Computed values

Within r2SCAN, the (100) surface of Mg₅In (Amm2) (9.7 Å thick) is found to have an avg. NN distance r_NN of 3.086 Å, a film thickness t from the outermost nuclear positions of 8.014 Å and a shortest interatomic distance d_min of 3.043 Å.
Within PBEsol, the neutral Zn self-interstitial in Zn₃GeSb₄ (I4̄2m) (32-site supercell) is found to have a N(E) within ~0.4 eV of E_F of 0.372 states/eV per atom.
Se at the S position in Zr₂PdS₄ (I4₁/amd) (on 1 of 16 sublattice sites) was studied in HSE06, where its calculated energy of the lowest unoccupied state relative to the highest occupied state equals 0.094 eV.
Within MACE-MPA-0 (machine-learned potential), Si at the In position in rock-salt InP (on 1 of 16 sublattice sites) is found to have an energy of substitution of 0.0 eV.
Within revTPSS, the (112̄0) surface of Na₄HgP₂ (R3̄m) (12.4 Å thick) (remark: doubtful: it includes the strain energy of another functional's geometry) is found to have a surface energy per unit area of 0.4 J m⁻².
Within HSE06, the (110) surface of Ta₄Ir₅Zn (P4/mmm) (8.1 Å thick) is found to have a N(E) within ~0.2 eV of E_F of 0.539 states/eV per atom.
Within PBEsol, a neutral missing Se atom (next to 6 Pb) in Pb₃Sn₂S₃Se₂ (Cm) (30-site supercell) is found to have a calculated energy of the lowest unoccupied state relative to the highest occupied state of 0.000 eV and a calculated largest gap near E_F of 0.229 eV.
Within PBEsol, a neutral Ni-on-C antisite in Ni3AuC (Pm-3m) (35-atom cell, from the pure elements) is found to have a defect formation enthalpy ΔH_f of 2.1 eV.
The (001) surface of Mg₈In₃ (C2/m) (11.1 Å thick) was studied in MACE-MPA-0 (machine-learned potential), where its surface energy per unit area equals 0.6 J m⁻².
A15 V₃Al was studied in HSE06, where its N(E) within ~0.4 eV of E_F equals 1.133 states/eV per atom.
The (100) surface of UAsTe (P4/nmm) (6.1 Å thick) was studied in SCAN+rVV10 (remark: doubtful: the cells may be in different spin or electronic states, so their differences needn't come from the stated change), where its workfunction equals 4.1 eV.
Mn₅Fe₂Ni₃ (Cmmm) was studied in PBEsol, where its longitudinal wave velocity of the polycrystalline aggregate equals 6.044 km s⁻¹, its transverse acoustic velocity v_T in polycrystalline form equals 3.148 km s⁻¹ and its Debye temperature from elastic constants equals 467.0 K.
Mg₂Ir₂Si (P4/mbm) was studied in HSE06, where its calculated energy band gap equals 0.0 eV.
Ba₄As (R3̄m) was studied in HSE06, where its N(E) within ~0.4 eV of E_F equals 0.867 states/eV per atom.
The (001) surface of Ba4GeBr4 (C2/m) (10.0 Å film) was studied in HSE06, where its electron affinity equals 2.2 eV.
The (112̄0) surface of AuSnBi (P3m1) (6.3 Å thick) was studied in HSE06 (remark: doubtful: it includes the strain energy of another functional's geometry), where its surface energy per unit area equals 0.5 J m⁻².
Within PBEsol, the (110) surface of MgNbZn₂ (P4/mmm) (8.3 Å thick) (remark: doubtful) is found to have a N(E) within ~0.2 eV of E_F of 0.523 states/eV per atom.
Within PBEsol, Ru at the Fe position in MnFe₃ (P6₃/mmc) (on 1 of 18 sublattice sites) (remark: doubtful) is found to have a N(E) within ~0.4 eV of E_F of 1.057 states/eV per atom, a spin polarisation in the vicinity of the Fermi level of -10.15 %, a total spin moment per cell of 2.574 μ_B and a maximum atom-resolved spin moment of 1.178 μ_B.
PdTl₂Br₄Cl₂ (I4/mmm) was studied in PBEsol, where its cell volume per atom equals 27 Å3/atom.
Within PBEsol, a neutral Y-on-Mg antisite (next to 10 Mg and 2 Y) in Mg₁₄YSn (P6̄m2) (32-site supercell) is found to have a N(E) within ~0.4 eV of E_F of 0.567 states/eV per atom.
The (110) surface of MgNbOsGa (F4̄3m) (6.6 Å thick) was studied in PBEsol+DMFT, where its largest lasting magnetic moment of any d shell in the paramagnetic regime equals 0.261 μ_B, its largest instantaneous d-shell moment m_inst equals 1.780 μ_B and its ratio of the quasiparticle effective mass to the band mass equals 1.090.
Within r2SCAN, Al at the Ga position in Heusler Co₂MnGa (Fm3̄m) (on 1 of 8 sublattice sites) is found to have a N(E) within ~0.4 eV of E_F of 0.781 states/eV per atom, a spin polarisation in the vicinity of the Fermi level of 8.58 %, a total spin moment per cell of 35.17 μ_B and a maximum atom-resolved spin moment of 3.041 μ_B.
The (001) surface of BaPtGa (P2₁3) (13.6 Å thick) was studied in PBEsol, where its surface energy per unit area equals 0.8 J m⁻².
The (101̄0) surface of Mg₄NiAu₂ (R3̄m) (3.9 Å thick) was studied in LDA, where its workfunction equals 3.8 eV.